First-principles data

At the HSEsol level, hexagonal LaH3O3 (P63/m) (on the lattice of PrH3O3) shows a calculated minimum vertical band gap of 5.374 eV.
According to DFT (PBE), LiFe₆Si₄ (R-3m) has a heat of formation of -0.37 eV per atom.
At the DFT-LDA level, RuTi (Pm-3m) shows a single-crystal elastic constant C44 of 93.62 GPa, a ν (Hill average) of 0.294, a vL (polycrystal) of 6.731 km/s, a transverse acoustic velocity vT in polycrystalline form of 3.633 km/s and an elastic Debye temperature θD of 503.1 K.
According to r2SCAN meta-GGA, Hg₄S₃Se (P3m1) has a single-crystal elastic constant C44 of 11.77 GPa, a ν (Hill average) of 0.384, a vL (polycrystal) of 3.141 km/s, a transverse acoustic velocity vT in polycrystalline form of 1.365 km/s and an elastic Debye temperature θD of 153.2 K.
According to HSE06@PBE, Al₂PAs (Cm) has a calculated minimum vertical band gap of 2.502 eV.
According to r2SCAN meta-GGA, CoNi₃Si₄ (R3) (under biaxial strain of -1.5% in the (0001) plane) has an average volume per atom of 10.7 Å³/atom.
At the r2SCAN+D3(BJ) level, AlB3N4 (Imm2) (at 3 GPa) shows a d_max from B to its first coordination shell of 1.507 Å and a volumetric change of -6.824 %.
At the PBEsol+D3(BJ) level, Ag₄ClI₃ (P3m1) (remark: doubtful: it includes the strain energy of another functional's geometry) shows a heat of formation of -0.37 eV per atom.